First-principles data

HfNb3O8 (Cmmm)
functional: DFT (PBEsol)
energy of formation: -2.84 eV/atom

hexagonal C2 W1 Zr1 (P-6m2)
functional: PW91
remark: doubtful: it includes the strain energy of another functional's geometry
energy of formation: -0.16 eV/atom

MgCuO2 (Cmme)
functional: MACE-MPA-0 (machine-learned potential)
energy of formation: -1.74 eV/atom

PbHgSeTe (Pmm2)
functional: DFT (PBEsol)
energy of formation: -0.15 eV/atom

trigonal Ag1 O1 S1 Sc1 (P3m1)
functional: DFT (PBEsol)
energy of formation: -1.52 eV/atom

tetragonal Al2 Nb1 O12 Sr4 Ta1 (I4/mmm)
functional: DFT-LDA
remark: doubtful: it includes the strain energy of another functional's geometry
energy of formation: -3.60 eV/atom

tetragonal Mg1 O2 Sn1 (P4mm)
functional: r2SCAN+D3(BJ)
remark: doubtful: it includes the strain energy of another functional's geometry
energy of formation: -1.91 eV/atom

triclinic cadmium indium telluride (CdIn2Te4) (P1)
functional: PET-MAD-S 1.6 (machine-learned potential)
energy of formation: -0.51 eV/atom

tetragonal Al1 F1 S2 Sr1 (P4/mmm)
functional: DFT-LDA
energy of formation: -2.38 eV/atom

trigonal Ge1 Pb1 Sn2 (P3m1)
functional: MS2
remark: doubtful: it includes the strain energy of another functional's geometry
energy of formation: 0.18 eV/atom

Sr2NbSnO6 (C2/m)
functional: SevenNet-l3i5 (machine-learned potential)
energy of formation: -2.46 eV/atom

TaSbO5 (Cmcm)
functional: DFT (PBEsol)
energy of formation: -1.93 eV/atom